The (021) surface of ErPdGa2 (space group Cmcm) was studied in DFT-r2SCAN, where its surface energy equals 1.47 J/m2. The (110) surface of NiWO4 (space group P2/c) was studied in r²SCAN+U, where its surface energy equals 1.00 J/m2. Within r²SCAN+rVV10, the (101) surface of Y12Sn5S28 (space group P1) is found to have a surface energy of 0.72 J/m2. A (311)-oriented surface of Co<sub>16</sub>Si<sub>15</sub>Bi (space group Fm-3m) was studied in DFT-r2SCAN (remark: perhaps lowered by a distortion), where its surface energy equals 0.83 J/m2. Within DFT-r2SCAN, the (001) surface of CuGa2Te4 (space group I-42m) is found to have a surface energy of 0.22 J/m2. Within r²SCAN+D4, a (10-14)-oriented surface of BiSe<sub>2</sub> (space group R-3m) is found to have a surface energy of 0.18 J/m2. Within r²SCAN+rVV10, a (01-15)-oriented surface of rhombohedral Bi<sub>2</sub>Se<sub>3</sub> is found to have a surface energy of 0.44 J/m2. Within r²SCAN+U, the (131) surface of Na6Ni3MnSb2O12 (space group P2) is found to have a surface energy of 0.90 J/m2. The (100) surface of Fe5Ni7 (space group P4/mmm) was studied in DFT-r2SCAN, where its surface energy equals 2.59 J/m2. A (310)-oriented surface of Sc<sub>2</sub>Ir<sub>5</sub>AlB<sub>2</sub> (space group P4/mbm) was studied in DFT-r2SCAN, where its surface energy equals 2.71 J/m2. Within DFT-r2SCAN, a (0001)-oriented surface of Ba<sub>3</sub>Si<sub>6</sub>O<sub>9</sub>N<sub>4</sub> (space group P3) is found to have a surface energy of 1.03 J/m2. Within DFT-r2SCAN, a (111)-oriented surface of Ti<sub>3</sub>Mo<sub>3</sub>B<sub>4</sub> (space group Amm2) is found to have a surface energy of 3.36 J/m2. A (10-12)-oriented surface of Pt<sub>3</sub>Be<sub>2</sub> (space group P-3m1) was studied in DFT-r2SCAN, where its surface energy equals 2.06 J/m2. Within DFT-r2SCAN, a (100)-oriented surface of CaAl<sub>12</sub> (space group I4/mmm) is found to have a surface energy of 0.88 J/m2. A (111)-oriented surface of KBaAsO<sub>4</sub> (space group Pnma) was studied in r²SCAN+rVV10, where its surface energy equals 0.71 J/m2. Within DFT-PBEsol, a (211)-oriented surface of V<sub>6</sub>GeSi (space group Pm-3) is found to have a surface energy of 2.64 J/m2. The (110) surface of Zn3BeTe4 (space group P-43m) was studied in DFT-r2SCAN, where its surface energy equals 0.33 J/m2. Within DFT-r2SCAN, a (100)-oriented surface of Sr<sub>2</sub>RhTaO<sub>6</sub> (space group I4/m) is found to have a surface energy of 1.54 J/m2. A (01-18)-oriented surface of SmBiTe<sub>3</sub> (space group R3m) was studied in r²SCAN+rVV10, where its surface energy equals 0.48 J/m2. Within DFT-r2SCAN, a (010)-oriented surface of TiV<sub>2</sub>C<sub>3</sub> (space group Immm) is found to have a surface energy of 1.48 J/m2. The (10-10) surface of AuZn3 (space group P63/mmc) was studied in DFT-r2SCAN, where its surface energy equals 0.75 J/m2. A (100)-oriented surface of Na<sub>2</sub>TeO<sub>4</sub> (space group Pbcn) was studied in DFT-r2SCAN, where its surface energy equals 0.63 J/m2. Within r²SCAN+rVV10, the (210) surface of RhAs (space group Pnma) is found to have a surface energy of 1.20 J/m2. The (101) surface of CuHg2AlSe4 (space group I-4) was studied in r²SCAN+rVV10 (remark: may be polar), where its surface energy equals 0.52 J/m2.